SevenNet-0+D3(BJ) (machine-learned potential) gives HfSn$_4$Se$_{10}$ (P$\bar{3}$m1, no. 164) (remark: doubtful: it relaxed to a cell whose proportions differ from the given one's by over 8%) a bulk elastic modulus of 37 GPa.

optPBE-vdW gives B4P2AsSb (P3m1) a bulk elastic modulus of 128 GPa.

MACE-MPA-0 (machine-learned potential) predicts that Sr$_2$In$_6$Ga (P$\bar{3}$m1, no. 164) has a bulk elastic modulus of 33 GPa.

r2SCAN predicts that HfNbN (P4/nmm, no. 129) has a bulk elastic modulus of 220 GPa.

r2SCAN gives Sr$_4$Ni$_3$P (Pmm2, no. 25) a bulk elastic modulus of 35 GPa.

r2SCAN gives Ag$_2$Cu$_7$ (Immm, no. 71) a bulk elastic modulus of 138 GPa.

PET-OMAD-S (machine-learned potential) gives Au$_2$In$_2$Te$_3$S (C2, no. 5) a bulk elastic modulus of 37 GPa.

MEAM (force field) gives MnFe$_3$Co$_2$ (Pm, no. 6) a bulk elastic modulus of 190 GPa.

PBEsol gives Co$_4$Pt$_5$In (P4/mmm, no. 123) a bulk elastic modulus of 228 GPa.

PET-MAD-S 1.6 (machine-learned potential) predicts that Pb$_2$Sn$_2$SeS$_3$ (I4/mmm, no. 139) has a bulk elastic modulus of 54 GPa.

vdW-DF-C09 predicts that LiNbRhTl (F$\bar{4}$3m, no. 216) has a bulk elastic modulus of 145 GPa.

r2SCAN gives FeCoMn (Pnma) a bulk elastic modulus of 313 GPa.